Computed values

Calculations on a nitrogen-on-oxygen antisite adjacent to a vacancy on the oxygen sublattice in Si2N2O (space group Cmc21, No. 36) (+2 charge state, S = 1/2, symmetry close to Cs) with hybrid DFT (HSE06) yield a total spin-up minus spin-down population of the N atoms of 0.98 electrons, a total spin-up minus spin-down population of the O atoms of 0.01 electrons and a total spin-up minus spin-down population of the Si atoms of 0.01 electrons.

With ωB97M-V//ωB97X-D3(BJ), we obtain for gaseous 1,4-C6H4(NH2)2 (name: 1,4-diaminobenzene) a proportion of C 2p character in the vertically ionised molecular orbital of 61 %, a proportion of N 2p character in the vertically ionised molecular orbital of 35 % and a root-mean-square (RMS) radius of the orbital from which the electron is removed in vertical ionization of 2.3 Å.